DFT results

crystal & system & functional & remark & result \\
\hline
4H-carborundum & interstitial Au atom (Auᵢ), 4H polytype, charge 0, spin 1/2, about C1 symmetry, nucleus: Si with 4 C at 1.85 to 1.91 Å and 1 Si at 2.45 Å, 2.45 Å from the atom with the most spin & DD-PBE0 on HSE06 geometries & this charge is never the stable one & local spin population from Voronoi analysis 0.036 electrons \\
rocksalt magnesia & Na-for-Mg substitution (Na_Mg), spin magnetic moments of 1 and 0 μB in charge states 0 and -1, respectively & HSE06 + one-dimensional multiphonon theory & from an extrapolated curve; near or past the s-wave limit, so it only shows fast capture; such values missed their lab check badly, and real capture can be far faster & hole capture cross section by direct multiphonon emission at 300 K for the defect in charge state -1 3.3e-14 cm²; hole capture cross section by direct multiphonon emission at 150 K for the defect in charge state -1 4.5e-14 cm²; hole capture cross section by direct multiphonon emission at 450 K for the defect in charge state -1 3.6e-14 cm²; hole trapping coefficient at 300 K via direct multiphonon emission, trap charge state -1 prior to capture 2.6e-07 cm³/s; Ea(σp) near 300 K, q = -1 before capture 0.00 eV \\
reaction GeH₂(GeH₃)-GeH₃ + HF₂⁻ (Ge-Ge cleavage, aqueous, Ge cluster model) & direct mechanism with no adduct intermediate, 4 additional explicit waters, etchant concentration 1 mol/L & ωB97M-V/SMD//B3LYP-D4 & this method missed its lab check; rough, as its top isn't a saddle; ωB97M-V's barriers for Ge and SiGe are far above those from measured etch rates & gas-phase ΔEel part of the activation Gibbs energy at 25 °C 76.4 kJ mol⁻¹; implicit-solvent correction to the activation free energy at 25 °C 26.2 kJ mol⁻¹; zero-point component ΔE_ZPE of the Gibbs activation energy at 25 °C -4.6 kJ mol⁻¹; thermal enthalpy contribution to the Gibbs free energy of activation at 25 °C 4.2 kJ mol⁻¹; entropic barrier −TΔS‡ at 25 °C 40.8 kJ mol⁻¹ \\
bare (10-10) face of beta-Si₃N₄ & N atom (bonded to 2 C and Hf, and to Si of the surface; one of 2 alike) of intact adsorbed Hf(NMe2)4, coverage 0.76 × 10¹⁴ cm⁻² & r2SCAN ΔSCF on r2SCAN+rVV10 geometries & not checked against measurements; at best metastable, as a reacted form is lower; a bond of the surface opens & N 1s core-level shift with respect to N bound to 2 C and Hf in gas-phase Hf(NMe2)4 3.07 eV; initial-state contribution to the N 1s core-level shift relative to N bonded to 2 C and Hf in gas-phase Hf(NMe2)4 4.00 eV; N 1s final-state shift referenced to N bonded to 2 C and Hf in gaseous TDMAHf -0.93 eV \\